Calculated properties

chalcopyrite LiInTe2 (I-42d) by an optimally tuned hybrid (PBE-based) → tuned share of exact exchange at short range 35.5 %, spread of the Wannier function that it's tuned on 2.87 Å²
tetragonal PbZrO4 (I4_1/a, No. 88) by an optimally tuned hybrid (PBE-based) → tuned share of exact exchange at short range 19.7 %, spread of the Wannier function that it's tuned on 1.49 Å²
molybdenite (molybdenum disulfide) (P6_3/mmc, No. 194) by an optimally tuned hybrid (PBE-based) → tuned share of exact exchange at short range 6.9 %, spread of the Wannier function that it's tuned on 4.16 Å²
CdGeN2 (Pna21) by an optimally tuned hybrid (PBE-based) → tuned share of exact exchange at short range 19.7 %, spread of the Wannier function that it's tuned on 1.60 Å²
tetragonal Mg5TeSe4 (I-4m2, No. 119) by an optimally tuned hybrid (PBE-based) → tuned share of exact exchange at short range 44.5 %, spread of the Wannier function that it's tuned on 2.74 Å²
orthorhombic BaAg2SnS4 (I222, No. 23) by an optimally tuned hybrid (PBE-based) → tuned share of exact exchange at short range 27.7 %, spread of the Wannier function that it's tuned on 2.40 Å²
CsCd4As3 (P4/mmm) by an optimally tuned hybrid (PBE-based) → tuned share of exact exchange at short range 21.7 %, spread of the Wannier function that it's tuned on 4.28 Å²
SrCuSF (P4/nmm) by an optimally tuned hybrid (PBE-based) → tuned share of exact exchange at short range 25.0 %, spread of the Wannier function that it's tuned on 2.20 Å²
orthorhombic CuAlSnS4 (Imma, No. 74) by an optimally tuned hybrid (PBE-based) → tuned share of exact exchange at short range 26.8 %, spread of the Wannier function that it's tuned on 2.14 Å²
chalcopyrite zinc silicon arsenide (I-42d, No. 122) by an optimally tuned hybrid (PBE-based) → tuned share of exact exchange at short range 26.4 %, spread of the Wannier function that it's tuned on 3.42 Å²
trigonal Ba6PtTi5O18 (P3m1, No. 156) by an optimally tuned hybrid (PBE-based) → tuned share of exact exchange at short range 21.8 %, spread of the Wannier function that it's tuned on 1.52 Å²
triclinic LaB2O4Cl (P-1, No. 2) by an optimally tuned hybrid (PBE-based) → tuned share of exact exchange at short range 44.4 %, spread of the Wannier function that it's tuned on 1.48 Å²
tetragonal CuZn2GaTe4 (I-42m, No. 121) by an optimally tuned hybrid (PBE-based) → tuned share of exact exchange at short range 29.8 %, spread of the Wannier function that it's tuned on 7.31 Å²
trigonal SrBi2O6 (P-31m, No. 162) by an optimally tuned hybrid (PBE-based) → tuned share of exact exchange at short range 19.8 %, spread of the Wannier function that it's tuned on 0.96 Å²
CuCdAlTe3 (C2221) by an optimally tuned hybrid (PBE-based) → tuned share of exact exchange at short range 34.0 %, spread of the Wannier function that it's tuned on 3.08 Å²
tetragonal RbAlTe2 (I4/mcm, No. 140) by an optimally tuned hybrid (PBE-based) → tuned share of exact exchange at short range 39.1 %, spread of the Wannier function that it's tuned on 2.99 Å²